Rh2ZnIn5 (space group P4_2/m), neutral In_Zn, 32-atom cell, from the pure elements
functional: HSE06 hybrid DFT
remark: doubtful: it includes the strain energy of another functional's geometry
defect formation energy: 0.07 eV

Ba2CdH6 (space group I4/mmm), In_Cd, 1 in 5
functional: PET-OMat-S (machine-learned potential)
substitution energy: 0.56 eV

MoIr3 (space group P63/mmc), Pt substituting for Ir, 1 in 18
functional: HSE06 hybrid DFT
density of states within about 0.4 eV of the Fermi level: 0.497 states/eV per atom

CaYNi2As2 (space group P-3m1), Sb_As, 25% Sb
functional: HSE12s
density of states within about 0.4 eV of the Fermi level: 0.261 states/eV per atom

CuGa2Te4 (space group P-42m), neutral Ga_Cu, 28-atom cell
functional: BEEF-vdW
density of states within about 0.4 eV of the Fermi level: 0.352 states/eV per atom

BaInVF6 (space group P3m1), neutral vanadium self-interstitial, 27-atom cell
functional: r2SCAN meta-GGA
largest shift of a host atom: 1.907 Å

Ga2AlN3 (space group P3m1), C substituting for N (site 2 of 6), 16.7% C
functional: MS2
remark: doubtful
net spin moment of the cell: 0.235 μB
largest spin moment on one atom: 0.072 μB

Zr2V3Cr (space group R-3m), Ta_V, 1 in 12
functional: mBEEF
remark: doubtful: it includes the strain energy of another functional's geometry
substitution energy: 0.08 eV

Mn2Fe3Pd3Ni2 (space group P4mm), (110) surface, 5.7 Å film
functional: HSE06 hybrid DFT
remark: not the ground state; doubtful
spin polarisation near the Fermi level: 5.49 %

AuOCl (gold oxychloride) (space group R-3), H_O, 1 in 12
functional: DFT (PBEsol)
computed gap between filled and empty levels: 0.170 eV

HfPdSi (space group P31m), neutral v_Si (next to 3 Hf and 6 Pd), 27-atom cell
functional: HSE06 hybrid DFT
remark: doubtful: the average over energy may be far from the value at the Fermi level itself, and can even change the other way
density of states within about 0.4 eV of the Fermi level: 0.257 states/eV per atom

SrCa2ZnO4 (space group Cmcm)
functional: r2SCAN+rVV10
energy of formation: -2.79 eV per atom

(11-20) AcGaF6 surface (space group R-3m), 3.6 Å film
functional: r2SCAN+D4
ionization potential: 9.26 eV

(11-20) Co4ZnGa3 surface (space group R-3m), 8.0 Å film
functional: r2SCAN meta-GGA
remark: doubtful: the cells may be in different spin or electronic states, so their differences needn't come from the stated change
density of states within about 0.2 eV of the Fermi level: 0.753 states/eV per atom

HfNb5Mn4Ru2 (space group I4mm), far pair
functional: HSE06 hybrid DFT
density of states within about 0.4 eV of the Fermi level: 0.280 states/eV per atom

Bi4S2TeSeCl4 (space group Cm)
functional: rev-vdW-DF2
energy of formation: -0.72 eV per atom

(100) YCo2Ga2 surface (space group I4/mmm), 6.0 Å film
functional: DFT (PBEsol)
surface energy: 2.03 J/m²

Ag2In3 (space group P4/mbm)
functional: PET-OMat-S (machine-learned potential)
volume: 23.8 Å³ per atom

(001) Ti4MoC4 surface (space group I4/m), 6.5 Å film
functional: r2SCAN+SOC
work function: 4.08 eV

(110) Hf2MnRh surface (space group Fm-3m), 6.7 Å film
functional: DFT (PBEsol)
work function: 4.25 eV

Hf2Nb7C6 (space group P1)
functional: DFT (PBEsol)
energy of formation: -0.69 eV per atom

Zr2Sc16As6P9S3 (space group P1), close pair
functional: DFT (PBEsol)
remark: doubtful: the reference from which the result counts may be unsound
interaction energy of the pair (negative for attraction): -0.197 eV

beta-W-type Nb3In, Ga_In, 1 in 8
functional: HSE06 hybrid DFT
density of states within about 0.4 eV of the Fermi level: 1.023 states/eV per atom

ZrPd14Bi (space group P4/mmm), neutral v_Pd (site 4 of 5), 32-atom cell
functional: HSE06 hybrid DFT
density of states within about 0.4 eV of the Fermi level: 0.571 states/eV per atom